Simulation summary

PBE0-D3(BJ)/SMD//B3LYP-D4 with no outer waters gives the aqueous conversion of [Fe(H2P2O7)(H2O)4]⁺ (octahedral, sextet, ligand bound by 2 phosphoryl O, protonated at phosphoryl O ×2) to [Fe(H2P2O7)(H2O)5]⁺ (octahedral, sextet, ligand bound by 1 phosphoryl O, protonated at phosphoryl O ×2) (balanced by liquid water; ligand, in any protonation state: pyrophosphate) (remark: not checked against measurements) a ΔG° at 25 °C of 6.8 kJ/mol.
PBEsol on r2SCAN geometries gives vacancy-mediated migration of ruthenium in cubic niobium (Im-3m, cubic) (on Nb's site, paired with a vacancy of Nb) (remark: not checked against measurements) a 3D migration barrier of 1.74 eV, a peak energy of the highest impurity–vacancy exchange step, measured from the most strongly bound impurity–vacancy pair of 1.74 eV and an Eb(solute–vacancy), with Eb > 0 for attraction of 0.21 eV.